PBEsol on HSE06 geometries gives the (N_O + C_O) complex in m-ZrO2 (charge 0, spin 1/2, on the O site with 4 Zr at a mean 2.21 Å and the O site with 3 Zr at a mean 2.09 Å, about C1 symmetry, nucleus: Zr with 6 O at 2.07 to 2.31 Å and 1 C at 2.41 Å, 3.69 Å from the atom with the most spin) (remark: this charge is never the stable one; the isotropic part lacks core polarization) a Zr-91 spin-dipolar hyperfine constant A_dip (A∥ = A_iso + 2A_dip) of -6.28 MHz.